Within AM05, the (100) surface of MnP-type NiSi (Pnma) (10.2 Å film) is found to have a density of states within about 0.2 eV of the Fermi energy of 0.425 states/eV per atom. The (100) surface of Ru2CuAl6 (C2/m) (4.2 Å film) was studied in WC, where its density of states within about 0.2 eV of the Fermi energy equals 0.482 states/eV per atom. Within WC, the (111) face of Pd (11.2 Å thick) is found to have a density of states within about 0.2 eV of the Fermi energy of 2.228 states/eV per atom. Ni2SbTe2 (P63/mmc) was studied in DFT-LDA, where its density of states within about 0.2 eV of the Fermi energy equals 0.522 states/eV per atom. Within revPBE, RhCuAl4 (I422) is found to have a density of states within about 0.2 eV of the Fermi energy of 0.377 states/eV per atom. Within DFT (PBEsol), the (010) face of GeCSi6 (Cm) (7.4 Å thick) is found to have a density of states within about 0.2 eV of the Fermi energy of 0.200 states/eV per atom. The (001) face of TiGeSi (C2/c) (4.3 Å thick) was studied in DFT (PBEsol), where its density of states within about 0.2 eV of the Fermi energy equals 0.790 states/eV per atom. Sn4Ge3 (C2/m) was studied in DFT-LDA (remark: doubtful), where its density of states within about 0.2 eV of the Fermi energy equals 0.466 states/eV per atom. The (010) surface of Nb2AsP (Imm2) (5.1 Å film) was studied in DFT (PBE), where its density of states within about 0.2 eV of the Fermi energy equals 0.942 states/eV per atom. Within revPBE, the (111) face of L12 MgAg3 (4.7 Å thick) (remark: doubtful) is found to have a density of states within about 0.2 eV of the Fermi energy of 0.338 states/eV per atom. The (100) face of AgCuAl2 (Imm2) (5.8 Å thick) was studied in PW91, where its density of states within about 0.2 eV of the Fermi energy equals 0.299 states/eV per atom. A 2D form of Y2BNBr2 (Cm) (1-layer slab) was studied in PBE+D3(BJ), where its density of states within about 0.2 eV of the Fermi energy equals 0.342 states/eV per atom. The (110) face of Fe2PtPd (Pmmm) (8.7 Å thick) was studied in WC, where its density of states within about 0.2 eV of the Fermi energy equals 0.876 states/eV per atom, its spin polarization near the Fermi level equals -61.62 % and its largest local magnetic moment (spin contribution) equals 3.094 μ_B. Ga2NP (R3m) was studied in optB88-vdW, where its density of states within about 0.2 eV of the Fermi energy equals 0.080 states/eV per atom. ordered Ta0.5Nb0.5C (P-6m2) was studied in RPBE, where its density of states within about 0.2 eV of the Fermi energy equals 0.415 states/eV per atom and its mean Fermi velocity ⟨vF⟩ equals 6.382 10⁵ m/s. The (110) surface of WGeSi (I4mm) (9.3 Å film) was studied in DFT (PBE), where its density of states within about 0.2 eV of the Fermi energy equals 0.617 states/eV per atom. Within revPBE, K2NiF4-type Sr2VO4 is found to have a density of states within about 0.2 eV of the Fermi energy of 0.349 states/eV per atom, a spin polarization near the Fermi level of 86.13 % and a largest local magnetic moment (spin contribution) of 0.838 μ_B. ordered Zr0.5Ti0.5Si (Pmn21) was studied in DFT (PBE), where its density of states within about 0.2 eV of the Fermi energy equals 0.300 states/eV per atom. Within RPBE, the (11-20) surface of WC-type TaC (P-6m2) (7.6 Å film) (remark: doubtful) is found to have a density of states within about 0.2 eV of the Fermi energy of 0.334 states/eV per atom. SiGe (Iba2) was studied in r2SCAN meta-GGA, where its density of states within about 0.2 eV of the Fermi energy equals 0.074 states/eV per atom. Within r2SCAN meta-GGA, the (10-10) face of Sc2CO (R-3m) (3.7 Å thick) is found to have a density of states within about 0.2 eV of the Fermi energy of 0.569 states/eV per atom. The (110) face of Al (8.5 Å thick) was studied in DFT-LDA (remark: doubtful), where its density of states within about 0.2 eV of the Fermi energy equals 0.538 states/eV per atom. The (110) face of Zr4TaC5 (I4/mmm) (6.9 Å thick) was studied in rev-vdW-DF2, where its density of states within about 0.2 eV of the Fermi energy equals 0.161 states/eV per atom. The (110) face of ordered Zr0.5Ti0.5S (P4mm) (9.8 Å thick) was studied in DFT (PBEsol), where its density of states within about 0.2 eV of the Fermi energy equals 0.732 states/eV per atom. Within revPBE, Nb2V2CN3 (Cm) is found to have a density of states within about 0.2 eV of the Fermi energy of 0.463 states/eV per atom. The (001) face of ordered Zr0.2Ti0.8N (I4/m) (4.3 Å thick) was studied in DFT (PBE), where its density of states within about 0.2 eV of the Fermi energy equals 0.498 states/eV per atom. Co9Cu (Amm2) was studied in DFT-LDA, where its density of states within about 0.2 eV of the Fermi energy equals 0.823 states/eV per atom, its spin polarization near the Fermi level equals -59.35 % and its largest local magnetic moment (spin contribution) equals 1.587 μ_B. The (010) face of Sb2Te3 (Immm) (12.5 Å thick) was studied in DFT-LDA (remark: doubtful), where its density of states within about 0.2 eV of the Fermi energy equals 0.494 states/eV per atom. Within DFT (PBEsol), the (110) face of Fe2CoNi (P4/mmm) (8.1 Å thick) is found to have a density of states within about 0.2 eV of the Fermi energy of 0.775 states/eV per atom, a spin polarization near the Fermi level of -64.65 % and a largest local magnetic moment (spin contribution) of 2.889 μ_B. Within DFT (PBE), the (100) face of WPt3 (I4/mmm) (5.9 Å thick) is found to have a density of states within about 0.2 eV of the Fermi energy of 1.027 states/eV per atom. The (100) surface of SrCuZnGe2 (I-4m2) (4.2 Å film) was studied in DFT (PBEsol) (remark: doubtful), where its density of states within about 0.2 eV of the Fermi energy equals 0.374 states/eV per atom. The (110) face of rock-salt HoS (3.9 Å thick) was studied in revPBE (remark: doubtful), where its density of states within about 0.2 eV of the Fermi energy equals 0.754 states/eV per atom.